| compound | space group | method | result |
|---|---|---|---|
| LiLaBi | P63/mmc | r²SCAN+rVV10 | occupation n_6p per Bi atom 3.9; centre of gravity of the occupied Bi 6p states with respect to the Fermi energy -2.82 eV |
| gold(I) phosphide (Au₃P) | Pmmn | r2SCAN | occupation n_5d per Au atom 9.6; centre of gravity of the occupied Au 5d states with respect to the Fermi energy -4.35 eV; occupation n_3p per P atom 3.7; centre of gravity of the occupied P 3p states with respect to the Fermi energy -4.28 eV |
| Ga₃RhY₄ | Pmm2 | r2SCAN | occupation n_4d per Y atom 1.9; centre of gravity of the occupied Y 4d states with respect to the Fermi energy -1.74 eV; occupation n_4d per Rh atom 8.4; centre of gravity of the occupied Rh 4d states with respect to the Fermi energy -2.47 eV; occupation n_4s per Ga atom 1.1; centre of gravity of the occupied Ga 4s states with respect to the Fermi energy -6.39 eV |
| Cu₂HfSc₃ | P4/mmm | r2SCAN | occupation n_3d per Sc atom 1.9; centre of gravity of the occupied Sc 3d states with respect to the Fermi energy -1.61 eV; occupation n_5d per Hf atom 3.2; centre of gravity of the occupied Hf 5d states with respect to the Fermi energy -1.06 eV; occupation n_3d per Cu atom 9.7; centre of gravity of the occupied Cu 3d states with respect to the Fermi energy -3.39 eV |
| C10H13NO | P21 | r²SCAN+rVV10 | occupation n_2p per N atom 3.8; occupied N 2p band center relative to the valence band maximum -4.71 eV |
| AuGa₂Zn₅ | Cm | r2SCAN | occupation n_5d per Au atom 9.7; centre of gravity of the occupied Au 5d states with respect to the Fermi energy -5.17 eV; occupation n_3d per Zn atom 10; centre of gravity of the occupied Zn 3d states with respect to the Fermi energy -7.77 eV; occupation n_4s per Ga atom 1.6; centre of gravity of the occupied Ga 4s states with respect to the Fermi energy -6.53 eV |
| Ag5InSn | C2/c | r2SCAN | occupation n_5s per Sn atom 1.6; centre of gravity of the occupied Sn 5s states with respect to the Fermi energy -7.48 eV; occupation n_5p per Sn atom 3.1; centre of gravity of the occupied Sn 5p states with respect to the Fermi energy -3.26 eV |
| FeLaMnO₆Sr | Pmma | r²SCAN+U | occupation n_5d per La atom 1.1; occupied La 5d band center relative to the valence band maximum -3.07 eV; occupation n_4f per La atom 0.2; occupied La 4f band center relative to the valence band maximum -2.16 eV; occupation n_3d per Mn atom 4.8; occupied Mn 3d band center relative to the valence band maximum -4.34 eV |
| NiS₄Ti₂ | C2/m | r2SCAN | occupation n_3d per Ni atom 8.7; centre of gravity of the occupied Ni 3d states with respect to the Fermi energy -2.38 eV; occupation n_3d per Ti atom 2.8; centre of gravity of the occupied Ti 3d states with respect to the Fermi energy -3.31 eV; occupation n_3p per S atom 4.6; centre of gravity of the occupied S 3p states with respect to the Fermi energy -4.33 eV |
| Zn3PAt3 | Pm | r²SCAN+rVV10 | occupation n_3d per Zn atom 10; occupied Zn 3d band center relative to the valence band maximum -6.71 eV; occupation n_3p per P atom 4.6; occupied P 3p band center relative to the valence band maximum -2.16 eV; occupation n_6p per At atom 5.5; occupied At 6p band center relative to the valence band maximum -2.25 eV |
| Ag₂Ba₅N₂ | C2/m | r²SCAN+rVV10 | occupation n_5p per Ba atom 6.0; centre of gravity of the occupied Ba 5p states with respect to the Fermi energy -13.56 eV; occupation n_4d per Ag atom 9.9; centre of gravity of the occupied Ag 4d states with respect to the Fermi energy -4.95 eV; occupation n_2p per N atom 4.7; centre of gravity of the occupied N 2p states with respect to the Fermi energy -1.40 eV |
| potassium cobalt formate (KCo(HCO₂)₃) | P6₃22 | r²SCAN+U | occupation n_3p per K atom 6.0; occupied K 3p band center relative to the valence band maximum -11.96 eV; occupation n_3d per Co atom 7.2; occupied Co 3d band center relative to the valence band maximum -2.00 eV; occupation n_1s per H atom 0.8; occupied H 1s band center relative to the valence band maximum -5.95 eV |